a mean-field microkinetic model on RPBE//rev-vdW-DF2 (worse than guessing on published processes) predicts that thermal atomic layer deposition of RhSi from Rh(CH2CHCH2)3 and then SiH3CH3 on the silicon-terminated RhSi(011) surface (MnP structure, b < a < c) (doses: 10 Pa for 2 s then 100 Pa for 10 s, with 5 s purges) (remark: this model missed its lab check; growth from the precursor alone may be false; the precursor already loosens a ligand as it lands; the model has no sink for the precursor's carbon, so any that stays limits growth; no growth of RhSi, with solid C favoured; that may be false, as this functional puts deposition too far uphill) has a net number of Rh atoms deposited per unit area per cycle at 200 °C of 0.00 atoms/nm² and a net number of Si atoms deposited per unit area per cycle at 200 °C of 0.0069 atoms/nm².
a mean-field microkinetic model on optB88-vdW//rev-vdW-DF2 (worse than guessing on published processes) predicts that thermal ALD of Rh on Rh(100) from Rh(hfac)(CO)2, then SiH4 (doses: 10 Pa for 2 s then 100 Pa for 10 s, with 5 s purges, hfac: hexafluoroacetylacetonate) (remark: this model missed its lab check; the model has no sink for the precursor's carbon, so any that stays limits growth; no growth of Rh, with solid Si favoured; that may be false, as this functional puts deposition too far uphill) has a net number of Rh atoms deposited per unit area per cycle at 100 °C of 0.00 atoms/nm², a net number of Rh atoms deposited per unit area per cycle at 200 °C of 0.00 atoms/nm², a net number of Rh atoms deposited per unit area per cycle at 300 °C of 0.00 atoms/nm² and a net number of Rh atoms deposited per unit area per cycle at 400 °C of 0.00 atoms/nm².